MAX-phase V2GeC: theory against experiment

Band gap: calculated: GAM 0.00 eV; HSEsol 0.00 eV; SG4 0.00 eV; r2SCAN+SOC 0.00 eV; DFT-PBEsol 0.00 eV; LDA (VWN) 0.00 eV; DFT-HSE06 0.00 eV; revTPSS 0.00 eV; r2SCAN+D3(BJ)-ATM 0.00 eV; WC 0.00 eV; DFT (LDA) 0.00 eV; DFT-r2SCAN 0.00 eV; MS-B86bl 0.00 eV; vdW-DF3-opt1 0.00 eV | expt.: 0 eV (MAX phase, a metal, no gap)
Lattice constant c: calculated: DFT-r2SCAN 12.03 Å; LAK 12.14 Å; DFT-PBE 12.21 Å; vdW-DF3-opt2 12.09 Å; PBE0 11.86 Å; DFT-HSE06 11.83 Å; revPBE+D3 12.03 Å; r2SCAN+D3 11.98 Å; BEEF-vdW 12.23 Å; vdW-DF-cx 12.06 Å; DFT (LDA) 11.95 Å; RPBE 12.31 Å; optB86b-vdW 12.1 Å; DFT-PBEsol 12.08 Å | expt.: 12.25 Å (MAX phase)
Lattice constant a: calculated: PBE+D3 2.966 Å; LAK 3.023 Å; DFT-r2SCAN 3.001 Å; HSEsol 2.971 Å; r2SCAN+D4 2.992 Å; DFT-PBEsol 2.968 Å; rVV10 3.029 Å; DFT-PBE 3.003 Å; DFT (LDA) 2.949 Å; vdW-DF-cx 2.981 Å; DFT-HSE06 2.992 Å; vdW-DF2 3.099 Å; rev-vdW-DF2 2.996 Å; PBE0 2.985 Å | expt.: 3 Å (MAX phase)
Density: calculated: DFT-r2SCAN 6.6 g/cm³ | expt.: 6.49 g/cm³ (theoretical density from lattice parameters)
Resistivity at 300 K: calculated: phonons alone in r2SCAN, at 300 K 28.96 μΩ cm; DFT-r2SCAN 29.32 μΩ cm; DFT-PBEsol 22.7 μΩ cm | expt.: 36 μΩ cm (300 K)
Bulk modulus: calculated: PBEsol, Reuss's bound at 300 K, on the crystal relaxed again in that 192 GPa; DFT-PBE 182 GPa; RPA, on the r2SCAN structure 196 GPa; vdW-DF-cx 195 GPa; revTPSS 199 GPa; PBE0 218 GPa; rVV10 173 GPa; DFT (LDA) 211 GPa; MS2 203 GPa; BLYP 157 GPa; DFT-PBEsol 199 GPa; OFR2 198 GPa; DFT-r2SCAN 196 GPa; PET-OMAD, Reuss's bound at 300 K, on a structure that the potential relaxed and DFT didn't 166 GPa | expt.: 165 GPa (MAX phase)